Simulation summary

* amorphous InGaZnO4 (cooled at 270 K/ps), O atom (bonded to 1 In, 1 Ga and 2 Zn at 1.88 to 2.18 Å), defect-free, quenched sample 3: HSE06 on r2SCAN geometries (remark: such values missed their lab check; a learned potential made the glass) quadrupole coupling C_Q of ¹⁷O 2.44 MHz